orthorhombic VNbO4 (Imm2), F_O (next to 1 Nb and 2 V), F doping level: 25% by PBEsol (remark: doubtful: the average over energy may be far from the value at the Fermi level itself, and can even change the other way) -> density of states within about 0.4 eV of the Fermi level 0.289 states/eV per atom, spin polarisation near the Fermi level 33.94 %
orthorhombic SnSiGe2 (Pmn2_1), Ge_i^×, periodic cell with 32 atoms by PBEsol -> density of states within about 0.4 eV of the Fermi level 0.234 states/eV per atom
hcp Cu, at a (0001) biaxial strain of +2% by r²SCAN -> density of states within about 0.4 eV of the Fermi level 0.303 states/eV per atom
orthorhombic Ag11CuSn4 (Pmm2) by r2SCAN+D3(BJ) -> density of states within about 0.4 eV of the Fermi level 0.231 states/eV per atom
Ca4InBi (P4mm), Sc substituting for Ca (next to 1 Bi, 8 Ca and 4 In), 1 in 16 by rSCAN (remark: doubtful) -> density of states within about 0.4 eV of the Fermi level 0.714 states/eV per atom
cubic Li2PdAl (F-43m), Hg_Al, 1 in every 8 substituted by PBE -> density of states within about 0.4 eV of the Fermi level 0.381 states/eV per atom
HfTaSe4, Cl_Se (next to 1 Hf and 2 Ta) in a sheet, doped with 6.25% chlorine, biaxially strained in-plane by -3% by RPBE -> density of states within about 0.4 eV of the Fermi level 0.280 states/eV per atom
filled skutterudite LaFe4P12 by PBE -> density of states within about 0.4 eV of the Fermi level 0.290 states/eV per atom
Li2AgF4 (C2/c) by PBE (remark: doubtful: the average over energy may be far from the value at the Fermi level itself, and can even change the other way) -> density of states within about 0.4 eV of the Fermi level 0.378 states/eV per atom
trigonal Hf5NbC2N4 (P-3m1) by LDA -> density of states within about 0.4 eV of the Fermi level 0.288 states/eV per atom
CsCl-type SrCd by LDA (VWN) -> density of states within about 0.4 eV of the Fermi level 0.751 states/eV per atom
orthorhombic Ta2WTiSi4 (Pmm2) by LDA -> density of states within about 0.4 eV of the Fermi level 0.497 states/eV per atom
orthorhombic WMoGe2Si2 (Amm2) by r²SCAN -> density of states within about 0.4 eV of the Fermi level 0.146 states/eV per atom
monoclinic SiGe2C2 (Cm) by GFN1-xTB (tight binding) -> density of states within about 0.4 eV of the Fermi level 0.173 states/eV per atom
trigonal RuRh2Co3 (P3m1), Ni_Co (next to 9 Co and 3 Ru), Ni doping level: 8.33% by PBE -> density of states within about 0.4 eV of the Fermi level 1.204 states/eV per atom, spin polarisation near the Fermi level -17.60 %, net spin moment of the cell 20.05 μB, largest spin moment on one atom 1.779 μB
BaMnGe (P4/nmm), Ca substituting for Ba, 12.5% Ca by LDA -> density of states within about 0.4 eV of the Fermi level 0.877 states/eV per atom, spin polarisation near the Fermi level -22.87 %, net spin moment of the cell 16.43 μB, largest spin moment on one atom 2.079 μB